According to SevenNet-0 (machine-learned potential), monoclinic NiPt₂Al₄ (C2/m) (remark: without LO-TO splitting) has a highest-frequency Γ mode without LO–TO splitting of 353 cm⁻¹.
According to rVV10, C26H10N4 (P-1) (at 6 GPa) (remark: doubtful: the cell isn't fully relaxed; without LO-TO splitting) has a highest-frequency Γ mode without LO–TO splitting of 3179 cm⁻¹.
According to PET-OMat-S (machine-learned potential), MgGa2Se4 (P-42m) (remark: without LO-TO splitting) has a highest-frequency Γ mode without LO–TO splitting of 284 cm⁻¹.
According to DFT-PBEsol, tetragonal CuNi₅Al₂ (I4/mmm) (remark: without LO-TO splitting) has a highest-frequency Γ mode without LO–TO splitting of 353 cm⁻¹.